DFT results

According to PBEsol, Cd3Zn (Pm-3m) has a density of states within about 0.2 eV of the Fermi level of 0.342 states/eV per atom.

At the PBE+D3(BJ) level, BiSbSeTe2 (C2/m) (ε_biax = +3% in the (100) plane) shows an energy relative to the unstrained cell of 11.46 meV/atom and a mean in-plane stress, positive in tension of 1.998 GPa.

According to PBE, MgCd5O6 (P3m1) has a density of 5.849 g/cm³, a mean distance to the nearest neighbour of 2.160 Å, a lattice constant a of 3.590 Å, a lattice constant c of 17.36 Å and a mean distance from the Cd site to its 4 nearest neighbours of 2.211 Å.

According to LDA, La2FeAlO6 (Fm-3m) (remark: doubtful) has a volume of 10.5 Å³ per atom.

At the r2SCAN level, Li4CoZnIn2 (R3m) (+0.8% biaxial strain in the (10-10) plane) shows a density of states within about 0.2 eV of the Fermi level of 0.433 states/eV per atom.

At the PBEsol level, Ba2Zr2Pt3O8 (I4/mmm) shows a density of 8.616 g/cm³, a mean distance to the nearest neighbour of 2.186 Å, a lattice constant a of 4.035 Å, a lattice constant c of 27.71 Å and a mean distance from the Pt site to its 4 nearest neighbours of 2.039 Å.

According to r2SCAN, PbSc2SnO6 (R32) has a mean electron mass of 1.50 electron masses.

According to HSE06@PBE, a sheet of ZrSSe (remark: doubtful) has an electron affinity of 4.71 eV.